First-principles data

Cd₄MgSeTe₄ (R3m) | PET-OMat-S+D3(BJ) (machine-learned potential) | formation energy: -0.47 eV per atom
AuTePSe (R3m) | SCAN+rVV10 | formation energy: 0.16 eV per atom
HgPb₄Se₂Te₃ (I4mm) | r2SCAN | formation energy: -0.44 eV per atom
SiCoGe (Pnma) | LAK (remark: doubtful: it includes the strain energy of another functional's geometry) | formation energy: 0.26 eV per atom
SnAlNi (F4̄3m) | HSE06 | formation energy: -0.41 eV per atom
RuMnLaP₂ (F222) | SevenNet-l3i5 (machine-learned potential) | formation energy: -0.96 eV per atom
SrCaSc4O8 (Amm2) | r2SCAN | formation energy: -3.68 eV per atom
TaRhAl5 (P4/mmm) | HSE06 | formation energy: -0.54 eV per atom
W₂Al₂O₇ (C2/m) | PBEsol | formation energy: -2.01 eV per atom
Ag2Sn5 (C2/m) | r2SCAN | formation energy: 0.19 eV per atom
InWSr₂O₆ (Fm3̄m) | r2SCAN | formation energy: -2.56 eV per atom
BaPd2Te4 (P21/m) | r2SCAN | formation energy: -0.80 eV per atom